crystal & symmetry & theory & result \\
\hline
ordered Mg1.5Hg0.5Pt & P4/mmm, no. 123 & r²SCAN & plasma energy in r2SCAN 7.21 eV; resistivity at 300 K of a square wire 8 nm wide in r2SCAN 14.8 μΩ cm; phonon-limited resistivity at 77 K by Ziman's formula in r2SCAN 1.26 μΩ cm; Drude lifetime of the electrons at 300 K in r2SCAN 15.5 fs; rise of the phonon-limited resistivity with temperature at 300 K in r2SCAN 0.349 % per K; ratio of the highest to the lowest resistivity by direction 1.26 \\
Ti3Ni13 & P4/mmm, no. 123 & GGA-PBEsol & density 8.52 g/cm³; energy above competing phases 22 meV/atom; states at Fermi level 0.84 per eV per atom \\